According to PET-MAD-S 1.6 (machine-learned potential), tetragonal W2Rh2CuAl3 intermetallic (No. 99) has a shear modulus (Hill average) of 74.46 GPa, a Young's modulus (Hill average) of 196.8 GPa, an elastic constant C11 of 226.5 GPa, an elastic constant C12 of 195.5 GPa, an elastic constant C13 of 124.0 GPa and an elastic constant C33 of 311.4 GPa.
At the r2SCAN meta-GGA level, orthorhombic NbNi3 intermetallic (No. 59) (uniaxial strain ∥ [010]: +2%, transverse dimensions constant) (remark: without LO-TO splitting) shows a top optical phonon of 256 cm-1.
At the PET-OMAD-S (machine-learned potential) level, monoclinic copper indium scandium oxide (Cu2InScO4) (No. 10) shows a lowest optical phonon at the zone centre (negative if imaginary) of 22.44 cm⁻¹.
At the r2SCAN meta-GGA level, tetragonal Pd2CaPSi (No. 107) shows a phonon-limited resistivity at 300 K of 25.0 μΩ cm.
At the r2SCAN meta-GGA level, Ga2Al3P5 (R3m) (at 4 GPa) shows a static permittivity of 10.0.
At the PET-OMat-S (machine-learned potential) level, rhombohedral hafnium zinc nitride (Hf2ZnN) (No. 166) shows a bulk modulus of 135 GPa.
According to r2SCAN meta-GGA, trigonal rhodium aluminum silicide (Rh2AlSi2) (No. 164) (remark: without LO-TO splitting) has a top optical phonon of 380 cm-1.
According to HSE12s+SOC, trigonal GeSiC (No. 156) (pressure: 6 GPa) has a calculated band gap of 0.00 eV.
According to PET-OMat-S (machine-learned potential), trigonal lithium thallium ruthenium hydride (LiTlRuH6) (No. 149) has a bulk modulus of 35 GPa.
At the DFT (PBEsol) level, ScRuGe (P-62m) shows a phonon-limited resistivity at 300 K of 68.5 μΩ cm.
According to RS-DDH, NaAg2InCl6 (R3) has a calculated band gap of 4.50 eV.
According to LAK, tetragonal Ta3Cu2 intermetallic (No. 139) has a density of states within about 0.2 eV of the Fermi level of 0.485 states/eV per atom.